c-boron nitride, interstitial K atom, at the energy minimum of the migration path
functional: PBEsol
remark: a rival form or path lies close; not checked against measurements
relaxation volume (charge +1, Fermi level at the valence band top): 18.6 Å³
relaxation volume (charge +1, Fermi level at the conduction band bottom): 19.1 Å³

gaseous La(NMe2)2(OH), name: bis(dimethylamido)(hydroxo)lanthanum
functional: binary-encounter-Bethe (BEB) theory on Hartree-Fock orbitals with an ωB97M-V threshold
remark: not checked against measurements
peak total electron-impact ionization cross section: 23.2 Å²
electron energy at the peak of the ionization cross section: 76 eV

thermal ALD of HfSi on Si-terminated HfSi(210) (axes b < c < a) from HfCp2Cl2, then SiH3N(CH3)2, doses: 10 Pa for 2 s then 100 Pa for 10 s, with 5 s purges
functional: a mean-field microkinetic model on RPBE//rev-vdW-DF2 (worse than guessing on published processes)
remark: this model missed its lab check; the model has no sink for the precursor's carbon, so any that stays limits growth; no growth of HfSi, with solid SiC favoured; that may be false, as this functional puts deposition too far uphill
net Hf growth per cycle (100 °C): 0.00 atoms/nm²
net Si growth per cycle (100 °C): 0.00 atoms/nm²

the aqueous cleavage of the Ta-N bond of TaO(OH)2-NHTaO(OH)2 (a cluster model of the oxidised surface of a nitride of Ta) by HO2⁻ (keeping its O-O bond), 3 further explicit waters, etchant at 1 mol/L, a path on which the metal first binds the new group
functional: PBE0-D3(BJ)/SMD//B3LYP-D4
remark: this method missed its lab check; includes the metal's uptake of water; the metal may hold too few waters; forms with a further bridge, which can be much lower, were left out
Gibbs energy of the fourth transition state relative to the separated reactants (Ta-N breaks, 25 °C): -114.4 kJ/mol
Gibbs energy of the product complex relative to the separated reactants (25 °C): -187.2 kJ/mol

(101)-oriented alpha-cristobalite SiO2 with 4.9 Q3 Si-OH surface sites per nm², band of the antisymmetric Mo-C stretch of C bonded to Mo and O (mixed with the skeletal bend at C bonded to Mo and O; skeletal bend at Mo bonded to five C and O; 3 modes per cell) at the reacting site after the step Mo(CO)6 → Mo(CO)5* + CO, 1.6 nm² per periodic cell
functional: r2SCAN+rVV10
remark: the product may have lower forms
mean length of the stretching bonds: 2.052 Å
Cartesian force constant between the bond's two atoms (along the bond): 3.9 eV/Å²

rearranged fluorinated h-La2O3(0001) (with F) with 5.0 nm⁻² of O each swapped for 2 F, removal of one surface atom as LaF3(g), 1.20 nm² slab cell
functional: RPBE//r2SCAN+rVV10
remark: not checked against measurements; an upper bound
removal energy (at the easiest site found, with any ligands taken from the surface): 2.58 eV

ruthenium metal (Ru) (space group Fm-3m), pulled along [100] under a steady isostatic pressure of 8 GPa, otherwise free to deform, stress and strain zeroed after pressurization
functional: RPBE
remark: past the first instability in r2SCAN
true tensile stress (at 25% tensile strain): 49.2 GPa
true tensile stress (at 27.5% tensile strain): 49.1 GPa
true tensile stress (at 30% tensile strain): 48.9 GPa
true tensile stress (at 32.5% tensile strain): 47.5 GPa

HCOOH(a) → COOH(a) + H(a) on Ir(211) precovered with 1.6 hexafluoroacetylacetonato ligands/nm², 1.82 nm² cell, hfac: hexafluoroacetylacetonate
functional: harmonic transition-state theory on rev-vdW-DF2
remark: this method missed its lab check on clean surfaces' barriers; the barrier may be too high, as the path starts above the reactants' lowest state; the path may rise further; any barrier to entering the layer is left out; only an estimate, as no saddle converged
log10 of the reaction probability per collision from the gas (300 °C, if the layer doesn't block it): 0.0

sapphire (aluminium oxide), complex formed by Al-site Zr and O-site F, charge +1, spin 1/2, about C1 symmetry, nucleus: Al with 6 O at 1.83 to 1.98 Å, 3.56 Å from the atom with the most spin
functional: PBEsol on HSE06 geometries
remark: the isotropic part lacks core polarization
isotropic ²⁷Al hyperfine coupling a: 18.6 MHz
axial ²⁷Al hyperfine coupling b (A∥ = a + 2b): 1.01 MHz

α-AlF3(01-12) with a single AlF3 ad-unit, ligand transfer F* + AlCl(CH3)2 → Cl* + AlF(CH3)2, which hands Cl to the added Al atom (originally bonded to 5 F; already with 1 Cl in place of as many F), 1.92 nm² slab cell
functional: ωB97M-V//r2SCAN+rVV10
remark: not checked against measurements
adsorption energy before reaction (negative if bound): -2.16 eV
reaction energy (from the separated reactants to the separated products): 0.29 eV
reaction energy (from the separated reactants to the adsorbed products, before desorption): -2.45 eV
desorption energy of the gaseous product: 2.73 eV

gas-phase dissociative electron attachment e⁻ + Ni(OH)(dmamp) → Ni(dmamp) + OH⁻, dmamp: 1-dimethylamino-2-methyl-2-propoxo
functional: B2GP-PLYP-D3(BJ)//ωB97X-D3(BJ)
remark: not checked against measurements; spin-contaminated; an electronic state is unsure
thermochemical threshold energy at 0 K: 3.09 eV

a-InGaZnO (In:Ga:Zn = 4:1:1), In atom (bonded to 5 O at 2.06 to 2.31 Å) (the higher in coupling of 2 such), defect-free quenched configuration #5
functional: HSE06 on r2SCAN geometries
remark: such values missed their lab check, which had only other elements; a learned potential made the glass
quadrupole coupling C_Q of ¹¹⁵In: 444 MHz

clean Al(111), C atom (in C2H5; bonded to 2 H and C, and to Al of the surface) of reacted GaEt3 (split into C4H10Ga (on Al) and C2H5 (on Al)), surface coverage 0.91 nm⁻²
functional: r2SCAN ΔSCF on r2SCAN+rVV10 geometries
remark: not checked against measurements; other products may be lower
core-level C 1s binding-energy shift (relative to C bonded to 2 H, C and Ga in gaseous GaEt3, after adding the adsorbate-free surface's work function): -2.27 eV
initial-state part of the C 1s shift (relative to C bonded to 2 H, C and Ga in gaseous GaEt3, after adding the adsorbate-free surface's work function): 0.02 eV
final-state (screening) part of the C 1s shift (relative to C bonded to 2 H, C and Ga in gaseous GaEt3, after adding the adsorbate-free surface's work function): -2.29 eV

monoclinic HfO2 (space group P21/c), Al on Hf's site next to W on Hf's site, in its lowest form at each charge
functional: HSE06
remark: not checked against measurements
lowest principal value of the elastic dipole (positive if it expands the crystal) (charge +1, Fermi level at the valence band top): -19.3 eV
middle principal value of the elastic dipole (positive if it expands the crystal) (charge +1, Fermi level at the valence band top): -16.4 eV
highest principal value of the elastic dipole (positive if it expands the crystal) (charge +1, Fermi level at the valence band top): -5.8 eV

Ta2N (space group P-31m), dissolved Y, rich limits set by the pure elements or spontaneous vacancies, ignoring other compounds
functional: PBEsol on r2SCAN geometries
remark: the same calculation in r2SCAN missed its lab check
equilibrium activation energy of diffusion by Ta vacancies, from its most stable site (Ta-rich): 6.36 eV
equilibrium activation energy of diffusion by Ta vacancies, from its most stable site (N-rich): 4.78 eV

CuAu-I ordered GaInAs2, complex formed by a missing As atom and Ga-site Be, In and Ga in alternate (001) planes (the real alloy is mostly random), charge 0, Cs symmetry, local vibrational mode: the 3rd highest of 3
functional: HSE06 at r2SCAN's lattice
harmonic wavenumber (64-site cell, one k-point): 307 cm-1